## CsIr4Al3Ge (P4/nmm, tetragonal)
r2SCAN+rVV10 results
formation enthalpy: -0.75 eV per atom

## Hf35TlSn3GeC28Sb10 (R3, rhombohedral)
r2SCAN results
formation enthalpy: -0.88 eV per atom